DFT-PBE run on Fe2IrCo (space group #65) finished: N(E) within ~0.2 eV of EF = 0.832 states/eV per atom, spin polarization P close to the Fermi level = -20.86 %, largest atomic spin magnetic moment = 2.735 Bohr magnetons
DFT-PBE run on Rb4CuBiBr3 (space group P-6m2) finished: N(E) within ~0.2 eV of EF = 0.311 states/eV per atom
DFT-PBE run on BaCrSTe (space group #25) finished: N(E) within ~0.2 eV of EF = 0.294 states/eV per atom, spin polarization P close to the Fermi level = 99.83 %, largest atomic spin magnetic moment = 3.554 Bohr magnetons
DFT-PBE run on CoFe (space group #65), uniaxially strained by +3% along [100] finished: N(E) within ~0.2 eV of EF = 0.884 states/eV per atom, average Fermi velocity = 3.683 10⁵ m/s, spin polarization P close to the Fermi level = -63.83 %, largest atomic spin magnetic moment = 2.585 Bohr magnetons [experimental value: unstrained CoFe (Pm-3m): ordered moment = 2.9 μB (for Fe)]
DFT-r2SCAN run on CaF2-type CoSi2, [001], [110] shear strain component = +4.5% finished: N(E) within ~0.2 eV of EF = 0.327 states/eV per atom, average Fermi velocity = 7.654 10⁵ m/s, ΔE vs. the undeformed cell = 8.243 meV/atom, τ = 4.546 GPa
MS2 run on BaHfGe2Cl (space group #9) finished: N(E) within ~0.2 eV of EF = 0.367 states/eV per atom
PBE+D3(BJ) run on Ca2P (space group #166) finished: N(E) within ~0.2 eV of EF = 0.687 states/eV per atom, average Fermi velocity = 2.760 10⁵ m/s
DFT-r2SCAN run on HfWN2 (space group P-6m2) finished: N(E) within ~0.2 eV of EF = 0.307 states/eV per atom
DFT-PBEsol run on LaNi4Cu (space group #187), +1.5% [0001] uniaxial strain, lateral dimensions fixed finished: N(E) within ~0.2 eV of EF = 0.964 states/eV per atom, spin polarization P close to the Fermi level = -24.70 %, largest atomic spin magnetic moment = 0.136 Bohr magnetons, ΔE vs. the undeformed cell = 2.579 meV/atom, σ (uniaxial, tension positive) = 3.783 GPa
DFT (LDA) run on Ta2Nb3C5 (space group R-3m), +1% biaxial strain in the (0001) plane finished: N(E) within ~0.2 eV of EF = 0.382 states/eV per atom
DFT-PBEsol run on rock-salt TiN (space group Fm-3m) finished: N(E) within ~0.2 eV of EF = 0.405 states/eV per atom, average Fermi velocity = 7.294 10⁵ m/s, G_VRH = 202.5 GPa, aggregate Young's modulus Y (VRH) = 497.0 GPa, C11 = 650.0 GPa, C12 = 130.3 GPa [experimental value: shear modulus = 210 GPa (polycrystal, 298 K), Young's modulus = 340 GPa, C11 = 625 GPa (cubic), C12 = 165 GPa (cubic)]
DFT (LDA) run on RhNiCu (space group #107) finished: N(E) within ~0.2 eV of EF = 1.628 states/eV per atom, average Fermi velocity = 2.238 10⁵ m/s, largest atomic spin magnetic moment = 0.000 Bohr magnetons
DFT-PBEsol run on TiWGe (space group #189), -1% (11-20) biaxial strain finished: N(E) within ~0.2 eV of EF = 0.862 states/eV per atom, ΔE vs. the undeformed cell = 2.675 meV/atom, avg. in-plane stress (+ = tension) = -2.701 GPa
DFT-PBEsol run on LaRh3B (space group Pm-3m), +2.25% uniaxial strain along [001] finished: N(E) within ~0.2 eV of EF = 0.726 states/eV per atom, ΔE vs. the undeformed cell = 5.929 meV/atom, σ (uniaxial, tension positive) = 5.512 GPa
DFT-PBE run on Co2Pd (space group #164), +1.5% (0001) biaxial strain, out-of-plane dimension fixed finished: N(E) within ~0.2 eV of EF = 0.821 states/eV per atom, average Fermi velocity = 3.917 10⁵ m/s, spin polarization P close to the Fermi level = -61.29 %, largest atomic spin magnetic moment = 1.786 Bohr magnetons
DFT-PBEsol run on Ni2NBr (space group #115) finished: N(E) within ~0.2 eV of EF = 0.724 states/eV per atom, average Fermi velocity = 2.304 10⁵ m/s
DFT-r2SCAN run on PtBi2 (space group #157), -3% (0001) biaxial strain (remark: doubtful) finished: N(E) within ~0.2 eV of EF = 0.286 states/eV per atom, ΔE vs. the undeformed cell = 16.20 meV/atom
DFT-PBEsol run on Mn3Ag2Cu5 (space group #123) finished: N(E) within ~0.2 eV of EF = 0.598 states/eV per atom, spin polarization P close to the Fermi level = -53.73 %, largest atomic spin magnetic moment = 3.414 Bohr magnetons
DFT-r2SCAN run on Tl2VCS (space group #187) finished: N(E) within ~0.2 eV of EF = 0.120 states/eV per atom, spin polarization P close to the Fermi level = 32.69 %, largest atomic spin magnetic moment = 1.376 Bohr magnetons
PBE+D3(BJ) run on InSbTe3 (space group #160) (remark: doubtful) finished: N(E) within ~0.2 eV of EF = 0.171 states/eV per atom
DFT-PBEsol run on potarite (PdHg) (space group #123) finished: N(E) within ~0.2 eV of EF = 0.283 states/eV per atom, average Fermi velocity = 9.337 10⁵ m/s
DFT-PBEsol run on IrNiSi2 (space group #25) finished: N(E) within ~0.2 eV of EF = 0.285 states/eV per atom, average Fermi velocity = 5.437 10⁵ m/s
DFT-PBE run on NbMoS4 (space group #187), +4.5% (0001) biaxial strain finished: N(E) within ~0.2 eV of EF = 0.490 states/eV per atom
DFT-PBEsol run on GaAlNAs (space group P3m1), -1% biaxial strain in the (0001) plane finished: N(E) within ~0.2 eV of EF = 0.118 states/eV per atom, ΔE vs. the undeformed cell = 2.174 meV/atom, avg. in-plane stress (+ = tension) = -2.018 GPa
AM05 run on HfNbC2 (space group #123) finished: N(E) within ~0.2 eV of EF = 0.295 states/eV per atom, average Fermi velocity = 7.071 10⁵ m/s, G_VRH = 215.9 GPa, aggregate Young's modulus Y (VRH) = 518.9 GPa, C11 = 558.2 GPa, C12 = 193.8 GPa
DFT-PBE run on ZrTiSi4 (space group Amm2) finished: N(E) within ~0.2 eV of EF = 0.227 states/eV per atom
DFT (LDA) run on HS (space group Fm-3m) finished: N(E) within ~0.2 eV of EF = 0.422 states/eV per atom, average Fermi velocity = 9.537 10⁵ m/s, energy difference ΔE with respect to the P41212 phase = 980.2 meV/atom
DFT-r2SCAN run on RuCoSi2 (space group #4) (remark: doubtful: the average over energy may be far from the value at the Fermi level itself, and can even change the other way) finished: N(E) within ~0.2 eV of EF = 0.073 states/eV per atom, spin polarization P close to the Fermi level = 34.78 %
PW91 run on TiSe2, two-dimensional (2D) nanosheet finished: N(E) within ~0.2 eV of EF = 0.244 states/eV per atom
DFT (LDA) run on TiMo (space group #65), [100], [010] shear strain component = +1.12% finished: N(E) within ~0.2 eV of EF = 1.066 states/eV per atom, average Fermi velocity = 4.934 10⁵ m/s, ΔE vs. the undeformed cell = 0.294 meV/atom, τ = 0.555 GPa
DFT-PBE run on Pt2Ge (space group #194), in the Co2Ge lattice finished: N(E) within ~0.2 eV of EF = 0.442 states/eV per atom
DFT-PBE run on Fe2O3 (space group #167), -3% (0001) biaxial strain, out-of-plane dimension fixed finished: N(E) within ~0.2 eV of EF = 0.760 states/eV per atom, spin polarization P close to the Fermi level = -98.34 %, largest atomic spin magnetic moment = 0.948 Bohr magnetons, avg. in-plane stress (+ = tension) = -19.82 GPa [experimental value: unstrained Fe2O3 (α, corundum, R-3c): ordered moment = 5 μB (for Fe)]